DFT results

Formula	Space group	Case	Method	Result
delafossite CuGaO2	R-3m	-	r2SCAN, without spin-orbit coupling, at 300 K	m*_DOS,e 0.51 m0; m*_DOS,h 14.11 m0
LuRuB2	Pnma	-	DFT (PBEsol)	incompressibility 211 GPa
Ba4HfTi3O12	I4mm	-	hybrid DFT (HSE06)	computed band gap 3.61 eV
Rb2ZrV2O8	P-3	(0001) surface	r2SCAN+U	ionization potential 5.80 eV